r²SCAN+rVV10//rev-vdW-DF2 gives the formation of Al(Cp)* and N(CH3)2* from Al(N(CH3)2)(Cp)* over the mixed Al/Rh-terminated (110) facet of RhAl (remark: this method puts whole depositions too far uphill) a reaction energy for separately adsorbed reactants and products of -0.18 eV. optB88-vdW//rev-vdW-DF2 gives TiBr2* → TiBr* + Br* on the Si-terminated C54-TiSi2(111) surface (remark: this method puts whole depositions too far uphill) a reaction energy for separately adsorbed reactants and products of 0.17 eV. rev-vdW-DF2//r²SCAN+rVV10 predicts that the reaction O-H* + MoF6 → O-MoF5* + HF on β-Si3N4(0001) with surface group densities of 6.0 nm⁻² (OH) and 6.0 nm⁻² (NH) (1.50 nm² cell) (remark: not checked against measurements; the slab has a lower form) has an adsorbed-product state energy with respect to the isolated reactants of -0.22 eV, an overall reaction energy, separated reactants to separated products of -0.13 eV and an E_des of the gaseous product of 0.09 eV. r²SCAN+rVV10 predicts that the reaction Ru(PhEt)(Et-chd) → Ru(PhEt)* + Et-chd* (Ru(PhEt)(Et-chd) = (1-ethyl-1,4-cyclohexadiene)(ethylbenzene)ruthenium) at a full inhibitor layer of aniline (bound by aniline → C6H6N* + ½ H2; 1.9 per nm²) on Ru (0001), bare (1.57 nm² cell) (remark: not checked against measurements; a spectator ligand has slipped on or left its metal; the inhibitors move aside, over an unknown barrier) has an adsorbed-product state energy with respect to the isolated reactants of -0.13 eV. r²SCAN+rVV10//rev-vdW-DF2 predicts that the reaction CH3C(CH2)CH3* → CH3C(CH2)CH2* + H* on W(110) (remark: not checked against measurements) has a reaction energy for separately adsorbed reactants and products of -1.12 eV. HSE06-D3(BJ)//r²SCAN+rVV10 gives the reaction Ru(PhEt)(Et-chd·H)* + H2 → Ru(Et-chd·H)(H2)* + PhEt on Cu2O(100) with 5.6 bridging OH per nm² (a model of copper's native oxide), carrying the product of O-H* + Ru(PhEt)(Et-chd) → O-Ru(PhEt)(Et-chd·H)* (1.43 nm² cell) (remark: not checked against measurements) an overall reaction energy, separated reactants to separated products of 0.78 eV. rev-vdW-DF2//r²SCAN+rVV10 gives the reaction C2H5O* + H2 → EtOH + H* at a full inhibitor layer of ethanol (bound by EtOH → C2H5O* + ½ H2; 5.9 per nm²) on bare Mo(110) (1.54 nm² cell) (remark: r2SCAN+rVV10 missed its lab check on layers' densities and losses; the reference surface relaxed to a lower form) an overall reaction energy, separated reactants to separated products of 0.35 eV. RPBE//r²SCAN+rVV10 predicts that the reaction SiH2Cl* + H* → SiH2* + HCl(g) (elimination from an adsorbed fragment; the group's Cl leaves with the other site's H) at two bonded surface atoms (Ge-SiH2Cl and Ge-H) on H-terminated Ge(110) except at the reaction site (1.36 nm² cell) (remark: not checked against measurements; other bonds change too) has a reaction energy including product desorption of 1.74 eV, a pre-desorption reaction energy (to adsorbed products) of 1.74 eV and a desorption energy of the gas-phase product of 0.00 eV.